Calculated properties

At the PBE+D3(BJ) level, the (11-20) surface of Cu2AlGaO4 (P-3m1) (4.4 Å film) shows a computed lowest direct bandgap of 0.950 eV.